Calculated properties

* Ca3Fe2Hf2SiO12 in No. 142: r2SCAN+U shifted to the HSE06 gap onset of direct absorption at 1 per μm 4.43 eV, calculated onset above band gap 0.05 eV, onset of direct absorption at 10 per μm 4.82 eV, direct absorption at 589 nm 0.00 per μm, efficiency of an ideal solar cell 0.5 μm thick by direct absorption 0.0 %
* YZnPS in No. 166: r2SCAN+rVV10 calculated least direct gap 1.44 eV
* Rb2Na2SeS in P4mm: r2SCAN+rVV10 volume 29 Å³ per atom
* CaNiSc4O8 in No. 160: r2SCAN+U elastic constant (C11) 251 GPa, elastic constant (C12) 119 GPa, elastic constant (C13) 108 GPa, elastic constant (C33) 214 GPa, elastic constant (C44) 37.9 GPa, elastic constant (C14) 17.0 GPa
* LaB2O4F in No. 61: r2SCAN + SOC valence spin splitting 0.00 meV, valence spin splitting coefficient α 0.00 eV Å, conduction spin splitting 0.00 meV, conduction spin splitting coefficient α 0.00 eV Å
* Tl6TeI2Cl2 in No. 12: r2SCAN+rVV10 band centre from the valence band top (filled shells, Te 5p) -1.22 eV, electrons per atom (filled shells, I 5p) 5.2, band centre from the valence band top (filled shells, I 5p) -2.10 eV, electrons per atom (filled shells, Cl 3p) 5.4, band centre from the valence band top (filled shells, Cl 3p) -2.92 eV
* SrCaN2 in No. 12: r²SCAN electron mass (at 33° from the normal to the ab plane) 1.8 m_e, electron mass (at 33° from a) 2.8 m_e, electron mass (along b) 3.1 m_e
* C6H13O3PSe in No. 9: r2SCAN+rVV10 energy above hull 116 meV/atom, cohesive energy 4.26 eV/atom, density 1.72 g/cm³
* RbCeAlS4 in No. 11: r2SCAN+rVV10 mean Bader charge (Rb) 0.84 e, mean Bader charge (Ce) 1.99 e, mean Bader charge (Al) 2.34 e, mean Bader charge (S) -1.29 e
* Sc2Pd8Si in No. 71: r²SCAN interband ε2 (0.5 eV) 66, interband ε2 (0.75 eV) 31, interband ε2 (1 eV) 24, interband ε2 (1.25 eV) 23, interband ε2 (1.5 eV) 19, interband ε2 (2 eV) 21
* C26H22MnN12 in No. 2: HSE06 calculated least direct gap 3.29 eV
* LaNiRuGa2 in No. 119: r²SCAN bulk modulus 104 GPa
* Sr2Au in No. 62: r²SCAN interband ε2 (3 eV) 2.9, interband ε2 (5 eV) 4.8
* C12H12N2O16Yb2 in No. 2: r2SCAN+rVV10 electrons per atom (filled shells, Yb 4f) 13, band centre from the valence band top (filled shells, Yb 4f) -1.34 eV, electrons per atom (filled shells, C 2p) 2.2, band centre from the valence band top (filled shells, C 2p) -5.61 eV, electrons per atom (filled shells, O 2p) 4.7, band centre from the valence band top (filled shells, O 2p) -3.29 eV
* MnSnCl4 in No. 31: r2SCAN+U+rVV10 electron mass (along b) 0.47 m_e, electron mass (along c) 0.55 m_e, electron mass (along a) 0.64 m_e
* La4CoPd3 in Pmm2: r²SCAN states at the Fermi level per eV per atom of its element (La 5d) 0.83, states at the Fermi level per eV per atom of its element (La 4f) 0.077, states at the Fermi level per eV per atom of its element (Co 3d) 0.37, states at the Fermi level per eV per atom of its element (Pd 4d) 0.097